DFT results

| Formula | Symmetry | Case | Method | Remark | Result |
|---|---|---|---|---|---|
| xenotime YPO₄ | I4₁/amd, No. 141 | hafnium replacing yttrium (Hf_{Y}), in the growth that favours it most | r2SCAN with HSE06 band edges | - | formation energy in the +1 charge state with the Fermi level at the valence band maximum -3.56 eV; formation energy in the 0 charge state with the Fermi level at the valence band maximum 2.39 eV; formation energy in the -1 charge state with the Fermi level at the valence band maximum 9.81 eV |
| HgCdS2 | Pmn21 | F on S's site, site 2a at 0 0.42 0.12, in the growth that favours it most | r2SCAN+rVV10 with HSE06 band edges | - | formation energy in the +1 charge state with the Fermi level at the valence band maximum -0.02 eV; formation energy in the 0 charge state with the Fermi level at the valence band maximum 1.22 eV; formation energy in the -1 charge state with the Fermi level at the valence band maximum 2.48 eV |
| spinel MgSc₂Se₄ | Fd3̄m, No. 227 | nitrogen replacing selenium (N_{Se}), in the growth that favours it most | r2SCAN with HSE06 band edges | - | formation energy in the +1 charge state with the Fermi level at the valence band maximum 2.69 eV; formation energy in the 0 charge state with the Fermi level at the valence band maximum 2.58 eV; formation energy in the -1 charge state with the Fermi level at the valence band maximum 2.64 eV |
| HgZn3Se4 | Pmn21 | F on Se's site, site 4b at 0.24 0.66 0.36, in the growth that favours it most | r2SCAN+rVV10 with HSE06 band edges | - | formation energy in the +1 charge state with the Fermi level at the valence band maximum 0.45 eV; formation energy in the 0 charge state with the Fermi level at the valence band maximum 1.99 eV; formation energy in the -1 charge state with the Fermi level at the valence band maximum 2.67 eV |
| Ca3SbBO3 | P63/mmc | O on Sb's site, in the growth that favours it most | r2SCAN with HSE06 band edges | - | formation energy in the +1 charge state with the Fermi level at the valence band maximum 2.03 eV; formation energy in the 0 charge state with the Fermi level at the valence band maximum 3.42 eV; formation energy in the -1 charge state with the Fermi level at the valence band maximum 5.64 eV; formation energy in the -2 charge state with the Fermi level at the valence band maximum 8.73 eV; formation energy in the -3 charge state with the Fermi level at the valence band maximum 12.42 eV |
| Rb₄ThMo₄O₁₆ | C2/c, No. 15 | nitrogen replacing oxygen (N_{O}), site 8f at 0.06 0.44 0.37, in the growth that favours it most | r2SCAN with HSE06 band edges | further charges may be stable | formation energy in the +3 charge state with the Fermi level at the valence band maximum -0.20 eV; formation energy in the +2 charge state with the Fermi level at the valence band maximum 0.04 eV; formation energy in the +1 charge state with the Fermi level at the valence band maximum 1.30 eV; formation energy in the 0 charge state with the Fermi level at the valence band maximum 3.49 eV; formation energy in the -1 charge state with the Fermi level at the valence band maximum 5.51 eV |
| DyBi₂O₄I | P4/mmm, No. 123 | bismuth vacancy (V_{Bi}), in the growth that favours it most | r2SCAN with HSE06 band edges | further charges may be stable | formation energy in the +3 charge state with the Fermi level at the valence band maximum 4.36 eV; formation energy in the +1 charge state with the Fermi level at the valence band maximum 4.02 eV; formation energy in the 0 charge state with the Fermi level at the valence band maximum 4.54 eV; formation energy in the -1 charge state with the Fermi level at the valence band maximum 5.45 eV; formation energy in the -2 charge state with the Fermi level at the valence band maximum 5.53 eV; formation energy in the -3 charge state with the Fermi level at the valence band maximum 6.05 eV |
| chalcopyrite AgGaSe₂ | - | selenium vacancy (V_{Se}), in the growth that favours it most | r2SCAN with HSE06 band edges | - | formation energy in the +2 charge state with the Fermi level at the valence band maximum 0.77 eV; formation energy in the +1 charge state with the Fermi level at the valence band maximum 1.92 eV; formation energy in the 0 charge state with the Fermi level at the valence band maximum 1.90 eV; formation energy in the -1 charge state with the Fermi level at the valence band maximum 2.88 eV; formation energy in the -2 charge state with the Fermi level at the valence band maximum 4.38 eV |
| AgAl3As2Se2 | P-4m2 | Al vacancy, site 2f at 0.5 0.5 0.26, in the growth that favours it most | r2SCAN with HSE06 band edges | - | formation energy in the +2 charge state with the Fermi level at the valence band maximum 2.61 eV; formation energy in the +1 charge state with the Fermi level at the valence band maximum 2.63 eV; formation energy in the 0 charge state with the Fermi level at the valence band maximum 3.40 eV; formation energy in the -1 charge state with the Fermi level at the valence band maximum 3.67 eV; formation energy in the -2 charge state with the Fermi level at the valence band maximum 4.56 eV; formation energy in the -3 charge state with the Fermi level at the valence band maximum 5.96 eV |
| Ti2Rh2SbAs | Pm | As vacancy, site 1b at 0.62 0.5 0.37, in the growth that favours it most | r2SCAN with HSE06 band edges | further charges may be stable | formation energy in the +1 charge state with the Fermi level at the valence band maximum 2.96 eV; formation energy in the 0 charge state with the Fermi level at the valence band maximum 3.54 eV; formation energy in the -1 charge state with the Fermi level at the valence band maximum 4.24 eV; formation energy in the -2 charge state with the Fermi level at the valence band maximum 5.20 eV; formation energy in the -3 charge state with the Fermi level at the valence band maximum 6.41 eV |
| GaAl4Sb5 | Imm2 | Al on Ga's site, in the growth that favours it most | r2SCAN+rVV10 with HSE06 band edges | - | formation energy in the 0 charge state with the Fermi level at the valence band maximum -0.01 eV |
| BaSr₄Au₂O₈ | I4/mmm, No. 139 | strontium vacancy (V_{Sr}), in the growth that favours it most | r2SCAN with HSE06 band edges | further charges may be stable | formation energy in the -1 charge state with the Fermi level at the valence band maximum 3.80 eV; formation energy in the -2 charge state with the Fermi level at the valence band maximum 4.75 eV |
| CdZn₄Te₄Se | Imm2, No. 44 | fluorine replacing tellurium (F_{Te}), site 4d at 0 0.3 0.28, in the growth that favours it most | r2SCAN+rVV10 with HSE06 band edges | - | formation energy in the +1 charge state with the Fermi level at the valence band maximum 0.66 eV; formation energy in the 0 charge state with the Fermi level at the valence band maximum 2.57 eV; formation energy in the -1 charge state with the Fermi level at the valence band maximum 3.31 eV |
| tilasite (CaMg(AsO₄)F) | - | chlorine replacing oxygen (Cl_{O}), site 8f at 0.18 0.44 0.92, in the growth that favours it most | r2SCAN with HSE06 band edges | - | formation energy in the +1 charge state with the Fermi level at the valence band maximum -1.51 eV; formation energy in the 0 charge state with the Fermi level at the valence band maximum 2.78 eV; formation energy in the -1 charge state with the Fermi level at the valence band maximum 6.64 eV |
| Zn3P2S8 | P-4n2 | As on S's site, site 8i at 0.02 0.75 0.86, in the growth that favours it most | r2SCAN with HSE06 band edges | - | formation energy in the +3 charge state with the Fermi level at the valence band maximum 1.61 eV; formation energy in the +2 charge state with the Fermi level at the valence band maximum 1.43 eV; formation energy in the +1 charge state with the Fermi level at the valence band maximum 1.51 eV; formation energy in the 0 charge state with the Fermi level at the valence band maximum 2.17 eV; formation energy in the -1 charge state with the Fermi level at the valence band maximum 3.62 eV |
| ZnInPS | R3m, No. 160 | aluminum replacing zinc (Al_{Zn}), in the growth that favours it most | r2SCAN with HSE06 band edges | - | formation energy in the +1 charge state with the Fermi level at the valence band maximum -0.75 eV; formation energy in the 0 charge state with the Fermi level at the valence band maximum 0.93 eV |